Computed values

crystal, space group, method, result
hexagonal LaRhIn, "P6̄2m, No. 189", DFT-PBE, net magnetic moment μ 0.0 Bohr magnetons per atom
tetragonal RbAc₂GaS₅, "I4/mcm, No. 140", DFT-r2SCAN, net magnetic moment μ 0.0 Bohr magnetons per atom
tetragonal VWO₅, "P4/nmm, No. 129", DFT-PBE, "theoretical smallest direct band-gap energy Eg,dir 1.06 eV"
cubic nickel oxide, "Fm3̄m, No. 225", DFT-PBEsol, energy width W of the d bands nearest the Fermi level 4.18 eV; dominant hopping parameter t for the frontier d bands 0.373 eV; spread of the on-site energies of the frontier d orbitals 1.03 eV
rhombohedral NiFeO₃, "R32, No. 155", r²SCAN+rVV10, volume per atom 9 A^3/atom
orthorhombic Tl₂TiO₃, "Pnma, No. 62", r²SCAN+rVV10, net magnetic moment μ 0.0 Bohr magnetons per atom
tetragonal BaAg(CN)₃, "P4/nmm, No. 129", DFT-r2SCAN, E_form -0.1 eV/atom
tetragonal LiNi₂Ga, "I4/mmm, No. 139", DFT-PBE, E_form -0.3 eV/atom